Computed values

Compound; System; Theory; Remark; Result
regular O atom (as a self-trapping site) near the interface of amorphous HfO2 on amorphous In3GaZn2O8; 6.2 Å deep in the a-HfO₂ layer measured from interface 2, bonded to 2 Hf; HSE06 hybrid DFT; "one site in one model; a metastable level; this method missed its lab check"; "Et − Ev (+2/+1), a-In₃GaZn₂O₈ 1.25 eV; Ec − E(+2/+1), amorphous In₃GaZn₂O₈ 1.01 eV; Et − Ev (+2/+1), a-HfO₂ 1.16 eV; Ec − E(+2/+1), amorphous HfO₂ 4.40 eV"
vacant O site near the boundary between non-crystalline Al₂O₃ and non-crystalline In₃GaZn₂O₈; 0.4 Å deep in the a-Al₂O₃ layer measured from interface 1, bonded to 3 Al; TASK; "one site in one model; one charge is only metastable; the same calculation in HSE06 missed its lab check"; Et − Ev (+1/0), a-In₃GaZn₂O₈ 2.08 eV